Calculated properties

Compound	Space group	Case	Functional	Remark	Result
CoAl	Pm-3m	Cl trapped at a vacancy of Al, Cl next to 8 Co and 1 Al, including the vacancy's formation, Cl taken from HCl with release of H2, removed Al referred to the pure element	r²SCAN	not checked against measurements; run without spin, though r2SCAN would give the crystal moments	E_sol (no ZPE) 6.43 eV; ZPE-corrected solution energy 6.42 eV
reaction 5 Zn(C2H5)2(g) + MoF5(g) → Mo(s) + 5 Zn(C2H5)F(g) + 5 C2H4(g) + 5/2 H2(g)	-	-	r2SCAN+rVV10//rev-vdW-DF2	this method missed its lab check, putting depositions too far uphill	E_elec(products) − E_elec(reactants) 3.33 eV; free energy change of the reaction at 200 °C, 1 bar of each gas -1.48 eV; free energy change of the reaction at 300 °C, 1 bar of each gas -2.34 eV; free energy change of the reaction at 400 °C, 1 bar of each gas -3.18 eV
amorphous HfO2 with 6.7 OH groups/nm²	-	C atom (bonded to H and 2 N) of intact adsorbed imidazole, θ = 0.84 nm⁻²	HSE06 ΔSCF on r2SCAN+rVV10 geometries	its lab check passed, but had no case like this; one small patch, and a learned potential made the glass	E_B(C 1s) (adsorbate-free surface E_vac = 0, calibrated to one experimental line) 291.31 eV
a 6-atom Co cluster on Cu(100)	-	lowest form found, unreacted with the surface	r2SCAN+rVV10	this method missed its lab check; the reference is hcp Co, though this method puts fcc lower	per-atom energy with the bulk metal as zero 0.96 eV
removal of CO from gaseous W(CO)(N2) to leave W(N2)	-	-	PBE0-D3(BJ)//ωB97X-D3(BJ)	not checked against measurements; includes a large, rough spin-orbit shift; a ground state's spin is unsure	D_0 1.82 eV
acid hydrolysis of the Si-O bond in SiF3-OB(OH)2 (a borosilicate glass cluster model) with H3O⁺ in aqueous solution	-	3 added explicit waters, c(etchant) = 1 mol/L, along the associative path	ωB97M-V/SMD//B3LYP-D4	this method missed its lab check; probably too high, as the hydronium must stay beside the bond	electronic energy change on forming the reactant complex from the isolated reactants -29.3 kJ/mol; electronic energy of formation of the first intermediate (adduct) from the isolated reactants -41.4 kJ/mol; ΔE_el(TS2, Si–O formation) vs. separated reactants -3.8 kJ/mol; E_el(INT2, adduct) − E_el(separated reactants) -35.1 kJ/mol; electronic energy ΔE of the third TS (transfer of H) measured from the isolated reactants -28.3 kJ/mol; electronic energy of adduct INT3 minus the sum of the electronic energies of the isolated reactants -29.6 kJ/mol
surface decomposition of WO2F2* to WO2F* + F* on the Si termination of tetragonal-phase WSi2(112)	-	-	harmonic transition-state theory on r2SCAN+rVV10//rev-vdW-DF2	the same calculation in rev-vdW-DF2 missed its lab check on barriers; the barrier may be too low, as DFT didn't follow the whole path	log10 of the forward rate constant in s⁻¹ at 200 °C 8.0; log10 of the forward rate constant in s⁻¹ at 300 °C 8.7; log10 of the forward rate constant in s⁻¹ at 400 °C 9.3; log₁₀(k_−1/s⁻¹), reverse step, per site with θ = 1 for each reacting adsorbate, T = 300 °C -0.2; log10 of the reactive sticking coefficient at 300 °C 0.0
aluminum adatom on gold (111)	-	-	transition-state theory on r2SCAN+rVV10	this method missed its lab check on barriers; only a scale, as the barrier is under 3 kT	adatom hop rate per path along the easy diffusion direction at 100 °C 2.6e+11 s⁻¹; adatom hop rate per path along the easy diffusion direction at 250 °C 5.6e+11 s⁻¹; adatom hop rate per path along the easy diffusion direction at 400 °C 8.6e+11 s⁻¹
scandium trialuminide	Pm-3m, cubic	Re-for-Al substitution (Re_Al)	r²SCAN	-	ΔV_rel, 216-site supercell -1.4 Å3; nearest defect atom–Al distance 2.77 Å; Bader charge of the Re defect atom -3.36 e
interstitial H near the interface of pseudomorphic Ge on Si(001)	-	2.7 Å into the Si from interface 1, bonded to 1 Ge + 1 Si at charge +1, bonded to 1 Si at charge -1, Fermi level at the VBM of Ge, against H2 molecules	r²SCAN	one site in one model; not checked against measurements	defect formation energy E_f for q = 0 1.72 eV; defect formation energy E_f for q = -1 1.11 eV
gaseous SiMe2Cl2	-	name: dichlorodimethylsilane	ωB97M-V//ωB97X-D3(BJ)	not checked against measurements	vertical IP 10.84 eV; adiabatic ionization potential 10.23 eV
Ti2N	P42/mnm	F trapped at a vacancy of Ti, F next to 5 Ti and 2 N	r²SCAN	not checked against measurements	interstitial F–vacancy binding energy without zero-point correction (positive = attractive) 1.30 eV; E_b of interstitial F to the vacancy (with ZPE, E_b > 0 for attraction) 1.31 eV
pyridine adsorbed on fluorinated anatase TiO2(101), with 5.2 terminal F and 5.2 bridging F per nm²	-	adsorbed without dissociation, 0.86/nm²	r2SCAN+rVV10	-	adsorbate net charge from Bader analysis 0.22 e; adsorbate-induced shift of the vacuum level -1.51 eV
amorphous InGaZnO4 of low density (5.53 g/cm³)	-	O atom (bonded to 1 Ga and 3 Zn; 3.51 Å from the defect) at an O vacancy holding one H (charge -1; as H on metal; the missing O was bonded to 1 In, 1 Ga and 1 Zn; nearest metals Ga at 1.8 Å, Zn at 1.9 Å, In at 2.6 Å, Ga at 2.8 Å and Ga at 3.4 Å)	r²SCAN	not checked against measurements; a learned potential made the glass; metals trap two of the electrons, and in HSE06 such forms are almost never as stable as charge +1; without the cell's charged background, about 0.2 eV higher per unit of positive charge; with the core hole its sign may differ	ΔE_B(O 1s, initial state) with respect to the pristine-film O average 0.44 eV; initial-state O 1s core-level shift (CLS) from the same atom's binding energy in the pristine structure 0.37 eV
bare Ir(111) surface	-	N atom (in C2H6NSi; bonded to 2 C and Si) of reacted SiH3(NMe2) (split into C2H6NSi (on Ir) and 3 × H (on Ir)), θ = 0.98 nm⁻²	RPBE ΔSCF on r2SCAN+rVV10 geometries	not checked against measurements; other products may be lower	core-level N 1s binding-energy shift (relative to N bonded to 2 C and Si in gaseous SiH3(NMe2), after adding the adsorbate-free surface's work function) -0.31 eV
isolated Be⁰–Sc⁰ atom pair	-	state: lowest found, energy reference: free atoms	scalar-relativistic ωB97M-V	not checked against measurements	pair potential V(r) at r = 2.2 Å 0.407 eV